Calculated properties

When the reaction Mo((CH3)3CN)2(N(CH3)2)2* → Mo((CH3)3CN)2(CH3NCH2)(N(CH3)2)* + H* on Mo(110) precovered with 9.1 NH per nm² (A = 1.75 nm²) is calculated with harmonic transition-state theory on RPBE//rev-vdW-DF2 (remark: it may split as it lands; the layer rearranges into a higher form than its reference, and a lower one may exist; may be too fast, as any rise to the separated fragments isn't counted; the reactant is unbound in this method, so this means little), the log₁₀ of the forward rate constant k_f (s⁻¹) at 200 °C is -39.8, the log₁₀ of the forward rate constant k_f (s⁻¹) at 300 °C is -31.9 and the log₁₀ of the forward rate constant k_f (s⁻¹) at 400 °C is -26.3.
When the reaction Ru(EtCp)2* + O* → Ru(cyclo[C(CH2CH3)CCHCHCH])(EtCp)* + OH* on Ru(10-15) is calculated with harmonic transition-state theory on rev-vdW-DF2 (remark: this method missed its lab check on barriers), the log10 k_fwd (s⁻¹ per site, unit coverages) at 200 °C is -1.0, the log10 k_fwd (s⁻¹ per site, unit coverages) at 300 °C is 1.2, the log10 k_fwd (s⁻¹ per site, unit coverages) at 400 °C is 2.8 and the log10(k_rev/s⁻¹) at 300 °C, per site at unit coverages is -15.0.
We ran harmonic transition-state theory on rev-vdW-DF2 on the reaction Rh(cod)* → Rh(cyclo[CH2CH2CHCHCH2CHCHCH])* + H* on Rh(111) (cod: 1,5-cyclooctadiene) (remark: this method missed its lab check on barriers) and found that its log₁₀ of the forward rate constant k_f (s⁻¹) at 200 °C is 3.3, its log₁₀ of the forward rate constant k_f (s⁻¹) at 300 °C is 4.9, its log₁₀ of the forward rate constant k_f (s⁻¹) at 400 °C is 6.0 and its log10(k_rev/s⁻¹) at 300 °C, per site at unit coverages is 4.9.